Computed values

Within DFT-PBEsol, the (100) surface of MgZn2Se3 (space group I-4m2) (10.1 Å film) is found to have an electron affinity of 3.83 eV.
Within DFT-PBEsol, Sn substituting for Si (Sn_{Si}) in CrB-type yttrium monosilicide (1 in every 16 substituted) is found to have a density of states within about 0.4 eV of the Fermi level of 0.541 states/eV per atom.
Ba₄CrCuF₁₂ (space group C2/m, No. 12) was studied in hybrid DFT (HSE06) (remark: doubtful: the cell and its end members may not have kept one structure), where its energy of mixing from Ba2CuF6 and Ba2CrF6 in the Cmce structure equals -46.62 meV/atom.
CoRh₂S₄ (space group Fd3̄m, No. 227) was studied in BLYP, where its density of states within about 0.4 eV of the Fermi level equals 0.624 states/eV per atom.
Within DFT (r2SCAN), CsKTl₂Se₄ (space group I422, No. 97) is found to have a volume of 32.5 Å³/atom.
Within DFT (LDA), a sheet of ZrPt2S2Se4 (space group Cm) (2 layers) (remark: doubtful) is found to have an ionization potential of 5.80 eV.
Ga3Al2P3Sb2 (space group R3m) was studied in hybrid DFT (HSE06), where its computed band gap equals 0.40 eV.
A (100)-oriented surface of MnAu₆Ag₂ (space group C2/m, No. 12) (8.6 Å thick) was studied in r2SCAN+rVV10, where its work function equals 4.71 eV.
Within PET-OMat-S (machine-learned potential), Sc₄As₃Te (space group P6₃/mmc, No. 194) is found to have a shear modulus (Hill average) of 47.89 GPa, a Young's modulus (Hill average) of 119.0 GPa, an elastic constant C11 of 134.5 GPa, an elastic constant C12 of 44.89 GPa, an elastic constant C13 of 53.51 GPa and an elastic constant C33 of 121.5 GPa.
Within DFT (r2SCAN), Sn2BiSbSe2S3 (space group Cm) is found to have an energy of mixing from Sn2BiSbSe5 and Sn2BiSbS5 in the Cm structure of 1.886 meV/atom.
Within DFT-PBEsol, P substituting for N (P_{N}) in La₆Sn₂NO (space group Fm3̄m, No. 225) (1 in every 4 substituted) is found to have a density of states within about 0.4 eV of the Fermi level of 0.778 states/eV per atom.
Within hybrid DFT (HSE06), a (010)-oriented surface of SrSbO₂Cl (space group P2₁/m, No. 11) (8.3 Å thick) is found to have a mean distance to the nearest neighbour of 2.249 Å, a distance between the film's outermost nuclei of 6.780 Å and a shortest distance between two atoms of 1.909 Å.
Within DFT (r2SCAN), P substituting for As (P_{As}) in In₃AlN₃As (space group Pm, No. 6) (1 in every 4 substituted) (remark: doubtful: the cells may differ in a second way, such as a distortion that only some of them made, so their differences needn't come from the stated change) is found to have a substitution energy of -0.44 eV.
Within optB88-vdW, Pd substituting for Rh (site 1 of 2) in La8Rh5Co (space group I-4) (1 in 10) is found to have a density of states within about 0.4 eV of the Fermi level of 0.586 states/eV per atom.
A neutral Si vacancy defect (Vac_{Si}) in LaAu₂GaSi (space group P4/nmm, No. 129) (40-atom supercell, referenced to the pure elements) was studied in hybrid DFT (HSE06) (remark: doubtful: it includes the strain energy of another functional's geometry), where its formation energy equals 1.80 eV.
The (100) surface of In2Ga2S5Se (space group C2) (18.6 Å film) was studied in sX-LDA (remark: doubtful: the cells may differ in a second way, such as a distortion that only some of them made, so their differences needn't come from the stated change), where its computed smallest direct gap equals 1.538 eV.
BaAu₁₁Zn (space group P1̄, No. 2) was studied in SOGGA, where its density of states within about 0.4 eV of the Fermi level equals 0.290 states/eV per atom.
VNiPd₆ (space group P4/mmm, No. 123) was studied in SevenNet-l3i5 (machine-learned potential), where its volume equals 14.6 Å³/atom.
When TbCo3B2 (P6/mmm) is measured, a = 5.048 Å (298 K). TbCo₃B₂ (space group P6/mmm, No. 191) was studied in DFT-PBEsol, where its lattice constant a equals 4.929 Å and its lattice constant c equals 2.971 Å.
Within PBEsol+SOC, a neutral Pb vacancy defect (Vac_{Pb}) (site 1 of 2) in NaAlPb₂O₆ (space group R3, No. 146) (periodic cell with 40 atoms) is found to have a net spin moment of the cell of 4 μB, a largest spin moment on one atom of 0.567 μB and a largest orbital moment on one atom, in size of 0.005 μB.
Within DFT (r2SCAN), thallium cobalt trichloride (space group P6₃/mmc, No. 194) is found to have a volume of 24.5 Å³/atom.
A (101)-oriented surface of RhIn₂ (space group I4/mcm, No. 140) (4.3 Å thick) was studied in DFT (r2SCAN), where its work function equals 4.21 eV.
Within hybrid DFT (HSE06), a neutral Mg vacancy defect (Vac_{Mg}) in Mg₈SiGe₃ (space group Pm3̄m, No. 221) (24-atom supercell, referenced to the pure elements) (remark: doubtful: it includes the strain energy of another functional's geometry) is found to have a formation energy of 2.27 eV.
Tl₂MnSnCl₆ (space group R3̄, No. 148) was studied in hybrid DFT (HSE06) (remark: not the ground state), where its magnetic moment equals 0.50 μB/atom.
SrPd₂GeP (space group I4mm, No. 107) was studied in hybrid DFT (HSE06), where its density of states within about 0.4 eV of the Fermi level equals 0.353 states/eV per atom.
Within vdW-DF3-opt2, Ir₂Si (space group Pnma, No. 62) (remark: doubtful: it includes the strain energy of another functional's geometry) is found to have a formation energy of -0.45 eV/atom.
Within hybrid DFT (HSE06), a (101̄0)-oriented surface of Y₃Bi₂S (space group P3̄m1, No. 164) (14.6 Å thick) is found to have a work function of 3.34 eV.
Within r2SCAN+D3(BJ), HfZr3S8 (space group P2/m) is found to have a volume of 22.6 Å³/atom.
Within HISS, Bi substituting for S (Bi_{S}) (site 2 of 2) in a sheet of Sn₃S₅Se (1 in every 20 substituted) is found to have a net spin moment of the cell of 1 μB and a largest spin moment on one atom of 0.280 μB.
Within HISS, calcium peroxide (space group Immm, No. 71) is found to have a shear modulus (Hill average) of 49.60 GPa, a Young's modulus (Hill average) of 128.4 GPa, a Poisson's ratio (Hill average) of 0.294, a longitudinal speed of sound in a polycrystal of 7.327 km/s, a transverse speed of sound in a polycrystal of 3.958 km/s and an elastic Debye temperature of 565.2 K.
Within DFT-PBEsol, S substituting for Se (S_{Se}) in Sc₃SiSe₂ (space group Immm, No. 71) (x_S = 25%) is found to have a density of states within about 0.4 eV of the Fermi level of 0.342 states/eV per atom.
A neutral P interstitial in Al6PAsSb4 (space group P1) (48-atom cell, from the pure elements) was studied in hybrid DFT (HSE06) (remark: doubtful: it includes the strain energy of another functional's geometry), where its formation energy equals 1.97 eV.